Computed values

Compound	Space group	Case	Theory	Result
(110)-oriented cubic BaPtSb surface	P213	slab: large	the study of adsorption in BEEF-vdW (on RPBE's structures)	BEEF-vdW ensemble uncertainty in the H adsorption energy 0.10 eV; BEEF-vdW ensemble standard deviation of the CO adsorption energy 0.17 eV; BEEF-vdW ensemble spread of the difference between the H* and CO* binding energies 0.11 eV
(001)-oriented tetragonal Hf4AuH3 surface	P-4m2	slab: large	the study of adsorption in BEEF-vdW (on RPBE's structures)	BEEF-vdW ensemble uncertainty in the H adsorption energy 0.12 eV; BEEF-vdW ensemble uncertainty in the S adsorption energy 0.23 eV; BEEF-vdW ensemble uncertainty in the adsorption energy difference between H and S 0.17 eV
(10-14)-oriented trigonal Ti9C4O2 surface	P-3c1	-	the study of adsorption in BEEF-vdW (on RPBE's structures)	BEEF-vdW ensemble uncertainty in the H adsorption energy 0.10 eV
(211)-oriented tetragonal iron hemiboride surface	I4/mcm	slab: large	the study of adsorption in BEEF-vdW (on RPBE's structures)	BEEF-vdW ensemble uncertainty in the H adsorption energy 0.08 eV
(301)-oriented tetragonal PtCu8 surface	I4/mmm	slab: large	the study of adsorption in BEEF-vdW (on RPBE's structures)	BEEF-vdW ensemble uncertainty in the H adsorption energy 0.09 eV; BEEF-vdW ensemble uncertainty in the S adsorption energy 0.17 eV; BEEF-vdW ensemble uncertainty in the adsorption energy difference between H and S 0.14 eV
Rh5IrAs3	I-4m2	(103) surface, slab: large	the study of adsorption in BEEF-vdW (on RPBE's structures)	BEEF-vdW ensemble uncertainty in the H adsorption energy 0.13 eV; BEEF-vdW ensemble uncertainty in the S adsorption energy 0.17 eV; BEEF-vdW ensemble uncertainty in the adsorption energy difference between H and S 0.11 eV
Li5B6C6	P-31m	(0001) surface, slab: large	the study of adsorption in BEEF-vdW (on RPBE's structures)	BEEF-vdW ensemble uncertainty in the H adsorption energy 0.10 eV; BEEF-vdW ensemble standard deviation of the CH3 adsorption energy 0.16 eV; BEEF-vdW ensemble spread of the difference between the H* and CH3* binding energies 0.14 eV
Hf2S3	Fddd	(100) surface, slab: large	the study of adsorption in BEEF-vdW (on RPBE's structures)	BEEF-vdW ensemble uncertainty in the H adsorption energy 0.17 eV